First-principles data

formula; system; functional; remark; lowest removal energy found among the sites, with any ligands supplied by the surface [eV]
initially bare NiSi(010), in the setting Pnma, whose b is the shortest axis, after adsorbing 21.3 H per nm²; removal of one surface atom as Ni(g), 1.13 nm² cell; RPBE//r2SCAN+rVV10; "not checked against measurements; a rebuilt layer, which a real surface needn't reach; an upper bound; the starting surface has a lower form"; 5.08